Computed values

Formula	Space group	System	Theory	Result
HfZrNb2N4	No. 47	ε_biax = +2.25% in the (100) plane	PBE	mean density of states in a window of roughly ±0.2 eV centred on EF 0.460 states/eV per atom; strain-induced change in total energy 14.40 meV per atom; average in-plane stress (tensile positive) 9.659 GPa
SnS2	-	isolated sheet, +1.5% in-plane biaxial strain	LDA	calculated bandgap energy 1.51 eV
ThGa2C	R-3m	-	PBEsol	E_form 0.13 eV atom⁻¹
ScH2	Fm-3m	on the lattice of TiH2	LDA	mean density of states in a window of roughly ±0.2 eV centred on EF 0.198 states/eV per atom; Fermi velocity averaged over the Fermi surface 6.315 10⁵ m/s
Ge3Si5	No. 38	ε_biax = +3% in the (001) plane	Tersoff (force field)	min. optical phonon freq. at Γ (imag. as negative) 122.4 cm^-1
AgCd2CCl	No. 25	ordered Pmm2 structure	HSE06@PBE	calculated bandgap energy 1.52 eV
Si6CGe5	P3m1	-	GFN1-xTB (tight binding)	mean density of states in a window of roughly ±0.4 eV centred on EF 0.096 states/eV per atom
wurtzite CdTe	No. 186	(11-20) biaxial strain, ε∥ = +2%, ε⊥ = 0	SevenNet-l3i5+D3(BJ) (machine-learned potential)	strain-induced change in total energy 7.602 meV per atom; average in-plane stress (tensile positive) 1.673 GPa
MgAl2SnO6	No. 164	-	PBE+D3(BJ)	E_form -2.48 eV atom⁻¹
Fe4CoPt2Ni	No. 38	-	PBEsol	distance from Co to its farthest first-shell neighbor 2.703 angstrom
Cd2Zn3SeTe4	No. 160	-	LDA	harmonic mean of the directional hole effective masses 0.196 m₀
TlGaS2	-	isolated sheet	HSE06@PBE	calculated Eg (direct) 2.140 eV
Na9Ga4	No. 63	under an applied pressure of 3 GPa	optB86b-vdW	calculated bandgap energy 0.00 eV
CaCdBr4	No. 10	-	HSE06@PBE	calculated bandgap energy 4.13 eV
MgCaCl2Br2	Cm	-	PET-OMat-S+D3(BJ) (machine-learned potential)	bulk modulus B 18 GPa
BaCd2P2	P-3m1	-0.8% biaxial strain in the (0001) plane	PBE	harmonic mean of the directional hole effective masses 0.175 m₀; strain-induced change in total energy 1.191 meV per atom; average in-plane stress (tensile positive) -0.909 GPa